DFT results

- HfZn<sub>3</sub> (space group No. 221): PET-OMAD-S (machine-learned potential) G<sub>VRH</sub> 51.02 GPa, Hill Young's modulus E<sub>H</sub> 124.9 GPa, C11 113.4 GPa, C12 56.63 GPa, C44 75.51 GPa, ν (Hill average) 0.224
- Ag2ZnSnS4 (space group I-42m): PET-OMAD-S (machine-learned potential) G<sub>VRH</sub> 19.62 GPa, Hill Young's modulus E<sub>H</sub> 53.38 GPa, C11 74.92 GPa, C12 54.58 GPa, C13 57.24 GPa, C33 88.93 GPa
- KNa2SbO4 (space group I-42m): PBEsol G<sub>VRH</sub> 16.38 GPa, Hill Young's modulus E<sub>H</sub> 42.93 GPa, C11 93.28 GPa, C12 24.61 GPa, C13 29.07 GPa
- TaSi<sub>4</sub>C<sub>5</sub> (space group No. 156): MACE-MPA-0 (machine-learned potential) G<sub>VRH</sub> 102.2 GPa, Hill Young's modulus E<sub>H</sub> 261.6 GPa, C11 360.9 GPa, C12 121.2 GPa, C13 105.8 GPa, C33 391.3 GPa
- ordered Ga<sub>0.5</sub>Al<sub>0.5</sub>BN<sub>2</sub> (space group No. 38): MACE-MPA-0+D3(BJ) (machine-learned potential) G<sub>VRH</sub> 136.3 GPa, Hill Young's modulus E<sub>H</sub> 342.0 GPa, ν (Hill average) 0.254, empirically predicted hardness H<sub>V</sub> 20.59 GPa, polycrystalline P-wave velocity 9.658 km/s, v<sub>t</sub> (polycrystal) 5.544 km/s
- Hg5S2SeTe2 (space group R3m): Stillinger-Weber (force field) G<sub>VRH</sub> 16.37 GPa, Hill Young's modulus E<sub>H</sub> 44.33 GPa, C11 69.97 GPa, C12 40.00 GPa, C13 38.49 GPa, C33 82.43 GPa
- Hg<sub>6</sub>S<sub>2</sub>Te<sub>3</sub>Se (space group No. 8): Stillinger-Weber (force field) G<sub>VRH</sub> 16.17 GPa, Hill Young's modulus E<sub>H</sub> 43.73 GPa, ν (Hill average) 0.353, polycrystalline P-wave velocity 2.963 km/s, v<sub>t</sub> (polycrystal) 1.414 km/s, θ<sub>D</sub>^el 153.1 K
- GdY<sub>3</sub>Ir<sub>6</sub>Ga<sub>2</sub> (space group No. 160): SevenNet-l3i5 (machine-learned potential) G<sub>VRH</sub> 45.22 GPa, Hill Young's modulus E<sub>H</sub> 124.6 GPa, frequency of the highest optical mode at Γ in the computed cell 230.6 cm-1, ΔH<sub>mix</sub> relative to Y<sub>2</sub>Ir<sub>3</sub>Ga (R-3m) and Gd<sub>2</sub>Ir<sub>3</sub>Ga (R-3m) 0.418 meV atom⁻¹, ν (Hill average) 0.377, polycrystalline P-wave velocity 4.195 km/s
- Ba<sub>2</sub>OTe (space group No. 129): PET-OMAD-S (machine-learned potential) G<sub>VRH</sub> 16.71 GPa, Hill Young's modulus E<sub>H</sub> 43.73 GPa, C11 61.08 GPa, C12 45.59 GPa, C13 14.02 GPa, C33 74.57 GPa
- Ca2CdIBr5 (space group Cm): SevenNet-l3i5+D3(BJ) (machine-learned potential) G<sub>VRH</sub> 7.15 GPa, Hill Young's modulus E<sub>H</sub> 18.44 GPa, frequency of the highest optical mode at Γ in the computed cell 219.3 cm-1, ΔH<sub>mix</sub> relative to Ca<sub>2</sub>CdI<sub>6</sub> (C2/m) and Ca<sub>2</sub>CdBr<sub>6</sub> (C2/m) -6.738 meV atom⁻¹, ν (Hill average) 0.289
- Ba2MgSi (space group Amm2): PBEsol G<sub>VRH</sub> 11.55 GPa, Hill Young's modulus E<sub>H</sub> 29.77 GPa, ν (Hill average) 0.288, polycrystalline P-wave velocity 3.188 km/s, v<sub>t</sub> (polycrystal) 1.738 km/s, θ<sub>D</sub>^el 175.6 K
- lanthanum chromate(V) (space group No. 88): r2SCAN G<sub>VRH</sub> 44.46 GPa, Hill Young's modulus E<sub>H</sub> 120.2 GPa, frequency of the highest optical mode at Γ in the computed cell 837.2 cm-1, largest on-site spin moment 0.830 μB, ν (Hill average) 0.352, polycrystalline P-wave velocity 6.075 km/s
- La<sub>2</sub>Y<sub>3</sub>Ta<sub>2</sub>O<sub>12</sub> (space group No. 12): PBEsol G<sub>VRH</sub> 65.31 GPa, Hill Young's modulus E<sub>H</sub> 171.7 GPa, frequency of the highest optical mode at Γ in the computed cell 740.8 cm-1, ΔH<sub>mix</sub> relative to La<sub>5</sub>Ta<sub>2</sub>O<sub>12</sub> (C2/m) and Y<sub>5</sub>Ta<sub>2</sub>O<sub>12</sub> (C2/m) 23.63 meV atom⁻¹, ν (Hill average) 0.315, polycrystalline P-wave velocity 5.927 km/s
- Mg5S3SeTe (space group Imm2): PET-MAD-S 1.6 (machine-learned potential) G<sub>VRH</sub> 19.60 GPa, Hill Young's modulus E<sub>H</sub> 52.07 GPa, ν (Hill average) 0.329, polycrystalline P-wave velocity 5.255 km/s, v<sub>t</sub> (polycrystal) 2.655 km/s, θ<sub>D</sub>^el 301.7 K
- Sc<sub>2</sub>AlN<sub>3</sub> (space group No. 47): PET-OMAD-S (machine-learned potential) G<sub>VRH</sub> 164.0 GPa, Hill Young's modulus E<sub>H</sub> 391.8 GPa, ν (Hill average) 0.195, polycrystalline P-wave velocity 10.07 km/s, v<sub>t</sub> (polycrystal) 6.198 km/s, θ<sub>D</sub>^el 935.7 K
- ordered Mg<sub>2</sub>In<sub>0.5</sub>Ga<sub>0.5</sub>SbN<sub>4</sub> (space group No. 6): SevenNet-0 (machine-learned potential) G<sub>VRH</sub> 56.93 GPa, Hill Young's modulus E<sub>H</sub> 147.9 GPa, frequency of the highest optical mode at Γ in the computed cell 675.4 cm-1, ν (Hill average) 0.299, polycrystalline P-wave velocity 6.457 km/s, v<sub>t</sub> (polycrystal) 3.457 km/s